{"compound": "Zn₂Hg₃MgS₂Se₄", "space_group": "P1, triclinic", "method": "r2SCAN meta-GGA", "average electron effective mass [m_e]": 0.08}
{"compound": "V₂InYO₈", "space_group": "I-4, tetragonal", "method": "SevenNet-0 (machine-learned potential)", "V/N [A^3/atom]": 11.9}
{"compound": "GaPtNb", "space_group": "F-43m, cubic", "method": "DFT (PBEsol)", "V/N [A^3/atom]": 17.9}
{"compound": "SnSc₂P", "space_group": "R-3m, rhombohedral", "method": "DFT (PBEsol)", "frequency of the lowest Γ-point optical mode (negative values denote imaginary frequencies) [cm^-1]": 104.6}
{"compound": "CuNa₂As", "space_group": "Cmcm, orthorhombic", "system": "+2% uniaxial strain along [001]", "method": "SevenNet-l3i5 (machine-learned potential)", "frequency of the lowest Γ-point optical mode (negative values denote imaginary frequencies) [cm^-1]": 85.69}
{"compound": "VSiC₂", "space_group": "R3m, rhombohedral", "system": "on the lattice of MoSiC2", "method": "r²SCAN-L", "calculated electronic band gap [eV]": 0.00}
{"compound": "NbTiFe", "space_group": "Imma", "method": "DFT (PBEsol)", "total magnetic moment per atom [Bohr magnetons per atom]": 0.14}
{"compound": "FeMnSi₈", "space_group": "Cmmm, orthorhombic", "method": "v2-sregTM", "total magnetic moment per atom [Bohr magnetons per atom]": 0.09}
{"compound": "W₂Pd₂TiHf", "space_group": "Imm2, orthorhombic", "method": "PET-OMat-S (machine-learned potential)", "formation energy from the elements [eV per atom]": -0.06}
{"compound": "Co₂CdP₂", "space_group": "I4/mmm, tetragonal", "method": "SevenNet-l3i5 (machine-learned potential)", "elastic modulus C44 [GPa]": 21.99, "ν_VRH": 0.392, "longitudinal wave speed c_L in a polycrystal [km s⁻¹]": 5.161, "transverse elastic wave velocity in the polycrystal [km s⁻¹]": 2.177, "Θ_D (elastic) [K]": 308.8}
{"compound": "Ti4Co7Ni", "space_group": "P2/m", "system": "at 10 GPa", "method": "HSE06 hybrid DFT", "V/N [A^3/atom]": 11.3}
{"compound": "2H-WS2", "space_group": "P63/mmc", "system": "+3% uniaxial strain along [11-20], other dimensions held", "method": "r²SCAN+D3(BJ)", "E_strain [meV/atom]": 11.85, "uniaxial stress σ (positive in tension) [GPa]": 6.911}
{"compound": "Li₂CaSr₃", "space_group": "P4/mmm, tetragonal", "system": "on the lattice of Sr3CaZn2", "method": "r2SCAN meta-GGA", "phonon-induced electrical resistivity parallel to the basal plane at 300 K [μΩ cm]": 23.14, "phonon contribution to the c-axis resistivity at 300 K [μΩ cm]": 28.81, "dimensionless electron–phonon coupling λ_el-ph": 0.319, "conduction-electron mean free path at 300 K [nm]": 8.728}
{"compound": "CaLa2Zn", "space_group": "P4/mmm", "system": "-0.8% biaxial strain in the (100) plane", "method": "HSE06 hybrid DFT", "V/N [A^3/atom]": 34.1}
{"compound": "PtMoW₂", "space_group": "P4/mmm, tetragonal", "method": "PBEsol+DMFT", "largest paramagnetic-state d-shell local moment at long times [μB]": 0.103, "largest instantaneous d-shell moment m_inst [μB]": 1.736, "quasiparticle mass renormalization": 1.037}
{"compound": "GaIr₂Mg", "space_group": "Fm-3m, cubic", "method": "DFT (PBEsol)", "V/N [A^3/atom]": 14.0}